1. amorphous HfO2 with 6.7 F atoms/nm², intact adsorbed HCOOH, coverage 0.84 per nm²: r2SCAN on r2SCAN+rVV10 geometries (remark: one small patch, and a learned potential made the glass; the surface is metastable, as it has a lower form; at best metastable, as a reacted form is lower; a bond of the surface opens) ΔVL on adsorption with respect to the adsorbate-free substrate -0.01 eV
2. ZrCp(NMe2)3 adsorbed on α-cristobalite SiO2(101) with 4.9 F per nm², coverage 0.61 per nm², reacted: split into ZrC9H17N2F (with F from the surface, unbound) and C2H6N (on Si), 1 Zr-N bond opened: HSE06-D3//r2SCAN+rVV10 (remark: not checked against measurements; other products may be lower) adsorption energy of the reacted state relative to the gas-phase molecule (negative if exothermic) -1.47 eV
3. initially bare ZrN(100), after replacing 2.4 N per nm² by 3 Cl each, 0.84 nm² cell: rev-vdW-DF2//r2SCAN+rVV10 electron work function 5.45 eV, Δφ vs. the unmodified surface 2.72 eV
4. Ni in Fm-3m, (775) surface, unreconstructed, vicinal to (111): RPBE on rescaled PBEsol geometries (remark: not checked against measurements) E_surf 1.81 J m⁻² [experiment: Ni (Fm-3m): mean surface energy 1.86 J/m²]
5. amorphous Ga-Zn oxide (Ga:Zn = 1:5), Zn atom (neighbours O at 1.86, 1.93, 1.97 and 2.11 Å; nearest metal Zn at 2.58 Å; 2.84 Å from the defect) at interstitial H (charge +1; as a hydroxyl; nearest metals Zn at 2.4 Å, Ga at 2.5 Å, Zn at 2.6 Å, Zn at 2.6 Å and Zn at 2.8 Å): LAK ΔSCF on r2SCAN geometries (remark: not checked against measurements; a learned potential made the glass; includes a lasting rearrangement of the glass; without the cell's charged background, about 0.2 eV higher per unit of positive charge) Zn 2p binding energy relative to the average for zinc in the defect-free film -0.07 eV
6. a free-standing (010) film of 6 cation layers cut from polar orthorhombic (Pca21) Hf0.5Zr0.5O2, polar axis c, Hf and Zr in alternate planes, 2×1 cell, bare, doped with 2 Y for Hf and 1 O vacancy per 53 Å² cell, dopants in the outermost cation layer: r2SCAN+rVV10 (remark: not checked against measurements; the k-mesh can miss a band edge) ionisation potential of the dopant-side surface 6.41 eV, energy from the valence band maximum to the vacuum level at the far face 8.08 eV, electron affinity of the surface near the dopants 2.55 eV, surface electron affinity on the side of the slab furthest from the dopant atoms 4.21 eV, theoretical bandgap (counting any surface states) 3.86 eV
7. pristine iridium (111) substrate, C atom (bonded to O and 2 C, and to Ir of the surface; C-O 1.44 Å, C-C 1.50 to 1.51 Å, C-surface Ir 2.18 Å; one of 2 alike) of intact adsorbed Ir(acac)3, coverage 0.63 per nm²: r2SCAN ΔSCF on r2SCAN+rVV10 geometries (remark: not checked against measurements) core-level C 1s binding-energy shift (relative to C bonded to O and 2 C in gaseous Ir(acac)3, after adding the adsorbate-free surface's work function) -0.86 eV, initial-state part of the C 1s shift (relative to C bonded to O and 2 C in gaseous Ir(acac)3, after adding the adsorbate-free surface's work function) 1.51 eV, final-state (screening) part of the C 1s shift (relative to C bonded to O and 2 C in gaseous Ir(acac)3, after adding the adsorbate-free surface's work function) -2.37 eV
8. extra molybdenum atom in a bond-switched, ordinary-density glassy SiO2 model, charge 0, mean over cells: DFT (r2SCAN) (remark: the glass is a bond-switching model) Mo Bader charge, initial configuration of migration 0.99 e, net spin moment at the start of migration 4 μ_B, first-neighbor distance of Mo at the starting point of the migration path 1.96 Å, distortion energy of the amorphous matrix in the initial state of migration 5.75 eV
9. bond scission of adsorbed SiCl2 that gives SiCl* and Cl* on rhodium (100): harmonic transition-state theory on r2SCAN+rVV10//rev-vdW-DF2 (remark: the same calculation in rev-vdW-DF2 missed its lab check on barriers; the saddle is mainly another motion than the bond's breaking) log10 k_f(200 °C) in s⁻¹ 10.7, log10 k_f(300 °C) in s⁻¹ 11.0, log10 k_f(400 °C) in s⁻¹ 11.2, log10 of the reverse rate constant in s⁻¹ at 300 °C, per site at unit coverages -2.3, log10 γ at 300 °C, γ = reaction probability per gas-surface collision 0.0
10. bare, unpassivated (-111) surface of the monoclinic polymorph of ZrO2, F atom (bonded to Cl, and to Zr of the surface; one of 2 alike) of intact adsorbed ClF3, coverage 0.75 per nm²: r2SCAN on r2SCAN+rVV10 geometries (remark: at best metastable, as a reacted form is lower) ground-state Bader charge of F -0.55 e, range of initial-state F 1s core-level shifts among like atoms (max − min) 0.31 eV
11. zinc-blende BN, interstitial Fe atom (Fe_i), charge +1, 1 unpaired electron, no free-carrier scattering, 1e20 defects/cm³: r2SCAN + T-matrix and Boltzmann transport (remark: this method missed its lab check on dopants that give free carriers; the defect's scattering is probably a little low; leaves out scattering by the defect's spin or reorientation; rough, as an atom is too loosely held to be harmonic) loss of lattice thermal conductivity (LTC) at 300 K 82 %, added lattice thermal resistivity Δ(1/κ_L) at 300 K 5.6 m K/kW
12. hexagonal Co in P6_3/mmc, niobium on the cobalt site at the prism-plane a-type edge dislocation, Burgers vector 1/3⟨11-20⟩, line along [0001], glide plane (1-100), one defect per 8.2 Å of line: r2SCAN on RPBE geometries (remark: this method missed its lab check in other metals; this method wrongly puts fcc cobalt below hcp) defect–dislocation interaction energy, with attraction counted as positive 1.39 eV
13. a single Co adatom on Cu(111) with Sb in a quarter of its top layer: DFT (PBEsol) (remark: not checked against measurements; the added element's arrangement is assumed) surface migration energy by the hopping mechanism, easiest direction 0.306 eV, activation energy for adatom exchange with a surface atom 0.648 eV
14. supported In_5 cluster on 1L PtSe2 (1T polytype), lowest form found, unreacted with the surface: r2SCAN+rVV10 (remark: this method missed its lab check) binding energy per atom relative to isolated adatoms (positive = bound) 0.18 eV, dissociation energy for loss of one atom as an isolated adatom 0.23 eV, per-atom atomization energy of the supported cluster, to free atoms and the bare surface 2.00 eV, energy to split into supported clusters of 3 and 2 atoms 0.61 eV
15. ZnO (P63mc) with Bi on 6.25% of the Zn sites (2.6×10²¹ cm⁻³), periodic array of neutral dopants, at the undoped r2SCAN lattice, no spin-orbit coupling: LAK on r2SCAN geometries (remark: the same calculation in HSE06 missed its lab check) theoretical Δ(E_C − E_V) of the pristine host with the same density n of jellium-compensated electrons -0.026 eV, absorption-edge upshift ΔE (undoped host + jellium, same electron concentration n) 1.948 eV, conductivity effective mass of the undoped host with an equal electron concentration in jellium 0.579 m0, unscreened plasma frequency of the undoped host with the same number of electrons in a jellium background 2.51 eV
16. amorphous In-Ga oxide (In:Ga = 1:5), Ga atom (bonded to 4 O; 3.76 Å from the defect) at an O vacancy holding two H (charge +2; as one H on metal and a hydroxyl; the missing O was bonded to 3 Ga; nearest metals Ga at 1.9 Å, Ga at 1.9 Å, Ga at 3.1 Å, Ga at 3.8 Å and Ga at 3.9 Å): HSE06 on r2SCAN geometries (remark: such values missed their lab check; a learned potential made the glass; the sign means little, as η is near 1) quadrupole interaction constant C_Q of the ⁷¹Ga nucleus -18.9 MHz